Calculated properties

MgO in F-43m, (110) surface, 9.8 Å film; rigid-ion Morse (force field); γ_surf: 1.28 J/m^2 [expt.: MgO (phase not stated): surface energy = 1.2 J/m² (single crystal, 77 K, approximate mean effective surface energy to initiate cleavage, pre-cracked and tested at -196 C, double-cantilever beam cleavage)]
Ti₂CN (110) in P4/mmm, #123, 8.5 Å slab; LDA (remark: doubtful: it includes the strain energy of another functional's geometry); γ_surf: 1.82 J/m^2
HgMg₃S₂Te₂ in P1, #1; MACE-MPA-0+D3(BJ) (machine-learned potential); volume: 28.1 Å3/atom
V₃NbO₁₀ in Amm2, #38; PBE; electron effective mass m*: 1.46 mₑ
SnGeSi6O16 in C2/m; PBEsol; volume: 8.6 Å3/atom
CdMnSSe in R3m, #160, neutral Vac_S, supercell of 32 atoms; PBEsol; density of states within about 0.4 eV of the Fermi energy: 0.267 states/eV per atom; M_tot per cell: 0.026 μ_B; maximum local spin moment: 4.150 μ_B
Cu in Fm-3m, (111) surface, 8.4 Å film; PBE; WF: 4.75 eV [expt.: work function = 4.94 eV (single crystal, (111) face, clean surface)]
Si₇C in Cm, #8, neutral C_Si (site 3 of 7), supercell of 32 atoms, under carbon-rich conditions; PBEsol; formation energy E_f: 2.48 eV
ThTiB₄ in Cmmm, #65; TPSS; density of states within about 0.4 eV of the Fermi energy: 0.323 states/eV per atom
HZO in Pban, #50, Y_Hf, 1 of 4 replaced; r2SCAN; lattice parameter a: 5.118 Å; cell length b: 5.185 Å; lattice parameter c: 5.145 Å; mean dopant–neighbour distance over the 4 closest atoms: 2.282 Å; atomic volume change ΔΩ/Ω0: 2.285 %
Sc2Al in P63/mmc, (10-10) surface, 8.4 Å film; LDA; density of states within about 0.2 eV of the Fermi energy: 1.085 states/eV per atom
L21 MnAu₂Al (110), 8.9 Å slab; PBE; WF: 4.51 eV